Calculated properties

formula, space group, system, functional, remark, result
Zr2O(010) slab, #58, 8.5 Å film, DFT-HSE06, doubtful: it includes the strain energy of another functional's geometry, surface energy 2.6 J/m²
AuSb2S2, #11, "free-standing 2D crystal, 2 layers", MS-B86bl, doubtful, work function 5.1 eV